[TASK] interstitial carbon close to the interface of SiO2 with the (11-20) face of 4H-SiC, 0.7 Å into the amorphous SiO2 from interface 2, bonded to 1 C + 1 O at charge +2, bonded to 1 O + 2 Si at charge -2 (remark: one site in one model; includes a wider rearrangement of the stack; the same calculation in HSE06 missed its lab check): effective U for charge state +1 = -1.21 eV, effective U for charge state 0 = 3.06 eV
[HISS] O interstitial close to the Si(001)/Al2O3 interface, 0.6 Å into the Si from interface 2, the lower (001) face of Si against Al2O3, bonded to 2 Si at charge 0, bonded to 2 Al at charge -2 (remark: one site in one model; not converged with the cell's size; its depth differs with its charge; the same calculation in HSE06 missed its lab check): effective U for charge state -1 = -1.66 eV
[HISS] H interstitial (H_i) near the interface, o-Hf0.5Zr0.5O2(100) on a-Al2O3, 0.2 Å into the orthorhombic Hf0.5Zr0.5O2 from interface 2, bonded to 1 O at charge +1, bonded to 1 Al at charge -1 (remark: one site in one model; the H stays a proton, with its electrons on the stack's own atoms; its depth differs with its charge; the same calculation in HSE06 missed its lab check): effective U for charge state 0 = -2.53 eV
[r2SCAN meta-GGA] extra O atom at an interstitial site near the amorphous Hf0.5Zr0.5O2/amorphous SiO2 interface, 1.2 Å into the amorphous Hf0.5Zr0.5O2 from interface 1, bonded to 3 Zr at charge +1, bonded to 3 Zr at charge -2 (remark: one site in one model; includes a wider rearrangement of the stack; the defect moves or rebonds away from this site; not converged with the cell's size; the same calculation in HSE06 missed its lab check): effective U for charge state -1 = -0.16 eV
[HSE06 (relaxed in HSE06)] N on O's site in amorphous Ga-Zn oxide (Ga:Zn = 1:5), at an O site originally bonded to Zn at 1.85 Å, Zn at 1.94 Å, Zn at 2.02 Å, Zn at 2.44 Å (remark: a learned potential made the glass; not checked against measurements, and a related check on crystals missed; one site in one model; includes a lasting rearrangement of the glass): effective Hubbard correlation energy U of the defect = -0.23 eV
[HISS] N_O near the a-Al2O3/a-InGaZnO4 interface, 2.7 Å into the amorphous InGaZnO4 from interface 2, at a site bonded to 1 Ga + 2 In + 1 Zn (remark: one site in one model; includes a wider rearrangement of the stack; the same calculation in HSE06 missed its lab check): effective U for charge state +1 = 0.65 eV, effective U for charge state 0 = -1.47 eV
[HSE06 hybrid DFT] N_O near the a-Al2O3/a-InGaZn4O7 interface, 2.3 Å into the amorphous Al2O3 from interface 1, at a site bonded to 4 Al (remark: one site in one model; this method missed its lab check): effective U for charge state 0 = 0.17 eV
[r2SCAN meta-GGA] interstitial oxygen close to the interface of Al2O3 with the (0001) face of 4H-SiC, 0.4 Å into the amorphous Al2O3 from interface 2, the C face, (000-1), of 4H-SiC against Al2O3, bonded to 3 Si at charge +2, bonded to 2 Al + 1 C at charge -2 (remark: one site in one model; includes a wider rearrangement of the stack; the defect moves or rebonds away from this site; its depth differs with its charge; the same calculation in HSE06 missed its lab check): effective U for charge state +1 = -0.58 eV
[TASK] missing aluminum atom near the interface of Al0.5Ga0.5N coherently grown on GaN(0001), 4.1 Å into the Al0.5Ga0.5N from interface 1, the Ga face, (0001), of GaN against Al0.5Ga0.5N, at a site bonded to 4 N (remark: one site in one model; the defect moves or rebonds away from this site; a broken-symmetry spin state; the same calculation in HSE06 missed its lab check): effective U for charge state +1 = 0.23 eV
[HISS] near-interfacial oxygen vacancy in the Si2N2O/Si(001) system, 4.0 Å into the amorphous Si2N2O from interface 1, at a site bonded to 2 Si (remark: one site in one model; the same calculation in HSE06 missed its lab check): effective U for charge state +1 = -1.45 eV
[HSE06 hybrid DFT] Ga vacancy near the interface of SiO2 on polar GaN, 3.3 Å into the GaN from interface 1, the Ga face, (0001), of GaN against SiO2, at a site bonded to 4 N (remark: one site in one model; a broken-symmetry spin state; this method missed its lab check): effective U for charge state 0 = 0.58 eV
[DD-PBE0] O_i defect in amorphous In-Zn oxide, cation ratio In:Zn = 2:1, at a site where it rests at charge 0 as a peroxide ion, with O bonded to In at 2.11 Å, In at 2.23 Å, and O bonded to Zn at 1.97 Å, In at 2.20 Å (remark: a learned potential made the glass; not checked against measurements, and a related check on crystals missed; a single hole may be bound too weakly; one site in one model; includes a lasting rearrangement of the glass): effective Hubbard correlation energy U of the defect = -0.55 eV
[HISS] interstitial H near the interface of HfSiO4 on Si(001), 0.2 Å into the amorphous HfSiO4 from interface 1, the upper (001) face of Si against HfSiO4, bonded to 1 Si at charge +1, bonded to 1 Si at charge -1 (remark: one site in one model; its rebonding leaves an atom further out short of a bond; not converged with the cell's size; its depth differs with its charge; the same calculation in HSE06 missed its lab check): effective U for charge state 0 = -1.58 eV
[HISS] vacant P site near the interface of pseudomorphic In0.5Ga0.5P on GaAs(001), 6.3 Å into the In0.5Ga0.5P from interface 1, at a site bonded to 2 Ga + 2 In (remark: one site in one model; includes a wider rearrangement of the stack; the same calculation in HSE06 missed its lab check): effective U for charge state -2 = -0.01 eV
[HSE06 hybrid DFT] vacant Ga site near the interface of pseudomorphic Al0.25Ga0.75N on GaN(0001), 4.2 Å into the Al0.25Ga0.75N from interface 1, the Ga face, (0001), of GaN against Al0.25Ga0.75N, at a site bonded to 4 N (remark: one site in one model; this method missed its lab check): effective U for charge state -1 = 0.36 eV, effective U for charge state -2 = 0.41 eV
[r2SCAN meta-GGA] N vacancy close to the Si3N4/GaN interface for the two polar orientations of GaN, 1.4 Å into the GaN from interface 1, the Ga face, (0001), of GaN against Si3N4, at a site bonded to 4 Ga (remark: one site in one model; a lower state of another sort isn't counted; the same calculation in HSE06 missed its lab check): effective U for charge state 0 = 0.26 eV
[HISS] extra O atom at an interstitial site near the amorphous La2O3/amorphous SiO2 interface, 4.8 Å into the amorphous SiO2 from interface 2, bonded to 1 O + 1 Si at charge 0, bonded to 2 Si at charge -2 (remark: one site in one model; includes a wider rearrangement of the stack; the defect moves or rebonds away from this site; not converged with the cell's size; its depth differs with its charge; the same calculation in HSE06 missed its lab check): effective U for charge state -1 = -2.12 eV
[HISS] O vacancy near the amorphous Y2O3/amorphous SiO2 interface, 1.3 Å into the amorphous Y2O3 from interface 1, at a site bonded to 4 Y (remark: one site in one model; not converged with the cell's size; a lower structure may be missing; the same calculation in HSE06 missed its lab check): effective U for charge state +1 = 0.54 eV
[DD-PBE0] an interstitial O2 molecule in amorphous In-Zn oxide (In:Zn = 1:1), at a site beside a void where it rests at charge 0 as a triplet O2 molecule, with O bonded to no metal, and O bonded to In at 2.41 Å, In at 2.62 Å (remark: a learned potential made the glass; not checked against measurements, and a related check on crystals missed; one site in one model): effective Hubbard correlation energy U of the defect = 0.90 eV
[r2SCAN meta-GGA] H interstitial close to the Ge(001)/SiO2 interface, 5.6 Å into the amorphous SiO2 from interface 2, bonded to 1 O at charge +1, bonded to 1 Si at charge -1 (remark: one site in one model; its depth differs with its charge; the same calculation in HSE06 missed its lab check): effective U for charge state 0 = -1.88 eV
[r2SCAN meta-GGA] near-interface O vacancy in a-Al2O3/β-Ga2O3(-201), 3.4 Å into the amorphous Al2O3 from interface 1, at a site bonded to 3 Al (remark: one site in one model; a lower structure may be missing; the same calculation in HSE06 missed its lab check): effective U for charge state +1 = -0.66 eV
[TASK] near-interface Ga vacancy, Al2SiO5 on (0001) GaN, 3.5 Å into the GaN from interface 1, the Ga face, (0001), of GaN against Al2SiO5, at a site bonded to 4 N (remark: one site in one model; the defect moves or rebonds away from this site; includes a wider rearrangement of the stack; not converged with the cell's size; an unsure charge correction; the same calculation in HSE06 missed its lab check): effective U for charge state +3 = 0.58 eV
[TASK] Si-site vacancy close to the SiO2/Si0.25Ge0.75(001) interface with relaxed Si0.25Ge0.75, 8.0 Å into the Si0.25Ge0.75 from interface 1, at a site bonded to 3 Ge + 1 Si (remark: one site in one model; includes a wider rearrangement of the stack; not converged with the cell's size; the same calculation in HSE06 missed its lab check): effective U for charge state -1 = 0.34 eV, effective U for charge state -2 = 0.40 eV, effective U for charge state -3 = 0.38 eV
[r2SCAN meta-GGA] extra In atom at an interstitial site near the amorphous Al2O3/amorphous InGa3Zn2O8 interface, 2.8 Å into the amorphous InGa3Zn2O8 from interface 1, bonded to 6 O at charge +3, bonded to 1 Ga + 3 O at charge +1 (remark: one site in one model; includes a wider rearrangement of the stack; not converged with the cell's size; the same calculation in HSE06 missed its lab check): effective U for charge state +2 = -0.29 eV
[HISS] O_i in a-In-Ga-Zn-O (In:Ga:Zn = 2:1:2), at a site where it rests at charge 0 as a peroxide ion, with O bonded to Ga at 1.88 Å, In at 2.24 Å, and O bonded to In at 2.19 Å, In at 2.24 Å (remark: a learned potential made the glass; not checked against measurements, and a related check on crystals missed; a single hole may be bound too weakly; one site in one model; includes a lasting rearrangement of the glass; a lower form of another sort isn't counted): effective Hubbard correlation energy U of the defect = -1.03 eV
[TASK] extra O atom at an interstitial site near the amorphous HfO2/amorphous InGa3Zn2O8 interface, 2.5 Å into the amorphous HfO2 from interface 1, bonded to 2 Hf + 1 O at charge +2, bonded to 3 Hf + 1 Zn at charge -2 (remark: one site in one model; the defect moves or rebonds away from this site; the same calculation in HSE06 missed its lab check): effective U for charge state 0 = 1.61 eV
[HISS] V_Si close to the interface between pseudomorphic Ge and Si(001), 7.5 Å into the Si from interface 1, at a site bonded to 4 Si (remark: one site in one model; the same calculation in HSE06 missed its lab check): effective U for charge state -1 = 0.29 eV
[TASK] Ga vacancy near the interface of Si3N4 on polar Al0.25Ga0.75N, 5.8 Å into the Al0.25Ga0.75N from interface 1, the metal face, (0001), of Al0.25Ga0.75N against Si3N4, at a site bonded to 4 N (remark: one site in one model; the defect moves or rebonds away from this site; the same calculation in HSE06 missed its lab check): effective U for charge state +3 = 0.77 eV
[HISS] O vacancy near the amorphous Al2O3/amorphous SiO2 interface, 4.7 Å into the amorphous SiO2 from interface 1, at a site bonded to 2 Si (remark: one site in one model; the carrier is trapped on other atoms nearby; its rebonding leaves an atom further out short of a bond; the same calculation in HSE06 missed its lab check): effective U for charge state +1 = -1.95 eV
[DD-PBE0] interstitial O in amorphous InGaZnO4 of low density (5.53 g/cm³), at a site where it rests at charge 0 as a peroxide ion, with O bonded to Zn at 1.89 Å, In at 2.10 Å, and O bonded to Ga at 1.88 Å, Zn at 2.13 Å (remark: a learned potential made the glass; not checked against measurements, and a related check on crystals missed; a single hole may be bound too weakly; one site in one model): effective Hubbard correlation energy U of the defect = -0.58 eV
[HISS] N-vacancy defect near the interface between HfO2 and GaN(0001), 4.1 Å into the GaN from interface 1, the Ga face, (0001), of GaN against HfO2, at a site bonded to 4 Ga (remark: one site in one model; the same calculation in HSE06 missed its lab check): effective U for charge state +2 = -0.11 eV, effective U for charge state +1 = 2.65 eV, effective U for charge state 0 = -0.03 eV
[DD-PBE0] N on O's site in amorphous In-Ga-Zn oxide (In:Ga:Zn = 2:2:1), at an O site originally bonded to Ga at 1.86 Å, Ga at 1.92 Å, In at 2.17 Å (remark: a learned potential made the glass; not checked against measurements, and a related check on crystals missed; a single hole may be bound too weakly; one site in one model): effective Hubbard correlation energy U of the defect = -0.09 eV